Compound & System & Method & Remark & Atomic p spin population ρp (PAW sphere) [electrons] \\
\hline
ferroelectric orthorhombic hafnium oxide & Si–Ti defect pair (Si_{Hf}–Ti_{Hf}), charge -3, spin 3/2, about C1 symmetry, nucleus: O with 3 Hf at 2.08 to 2.14 Å, 5.76 Å from the atom with the most spin & HSE06 & a state with opposed spins is lower; the ground state is unsure; the electron may be partly the host's own & 0.019 \\